Calculated properties

BaV2O6 (C222), (010) slab by r2SCAN+rVV10 -> electron affinity (semilocal DFT) 5.25 eV, semilocal IP 8.36 eV